Computed values

r2SCAN gives Zr4Ru (I4/m) a DOS within ~0.2 eV of EF of 1.054 states/eV per atom.

N12 predicts that the (110) monoclinic La8AgCu2 surface (#12) (5.0-Å-thick slab) has a DOS within ~0.2 eV of EF of 2.301 states/eV per atom.

r2SCAN+D3(BJ) predicts that the (11-20) hexagonal Sc2NS surface (#194) (8.3-Å-thick slab) has a DOS within ~0.2 eV of EF of 0.346 states/eV per atom.

r2SCAN+rVV10 predicts that the (10-10) trigonal Cr2Mn surface (#164) (10.2-Å-thick slab) has a DOS within ~0.2 eV of EF of 1.177 states/eV per atom.

SG4 predicts that the (101) tetragonal ThAsS surface (#129) (3.6-Å-thick slab) has a DOS within ~0.2 eV of EF of 0.899 states/eV per atom.

HSE03 gives the (110) tetragonal Pt4NiAg surface (#123) (5.8-Å-thick slab) a DOS within ~0.2 eV of EF of 0.598 states/eV per atom, a spin polarisation near the Fermi level of -16.45 % and a highest spin moment of any atom of 1.428 Bohr magnetons.

HSE12s gives monoclinic CrFeSb4 (#10) a DOS within ~0.2 eV of EF of 0.155 states/eV per atom, a spin polarisation near the Fermi level of -10.23 % and a highest spin moment of any atom of 3.658 Bohr magnetons.

r2SCAN gives the (110) surface of V4Fe5Al (P4/mmm) (8.0 Å film) (remark: doubtful) a DOS within ~0.2 eV of EF of 0.865 states/eV per atom, a spin polarisation near the Fermi level of -15.73 % and a highest spin moment of any atom of 2.644 Bohr magnetons.